Simulation summary

bare Rh(111) surface, surface Rh atom (bonded to H and 9 Rh; level with the adsorbate-free surface's top heavy atom; one of 6 alike) beside reacted SiH3(NiPr2) (split into C6H14NSi (on Rh) and 3 × H (on Rh)), surface coverage 1.01 nm⁻² / RPBE ΔSCF on r²SCAN+rVV10 geometries (remark: its lab check passed, but had no case like this; other products may be lower) / core-level Rh 3d5/2 binding energy (from the Fermi level, calibrated to one measured line): 306.82 eV / core-level Rh 3d5/2 binding-energy shift (relative to the substrate's own line): -0.40 eV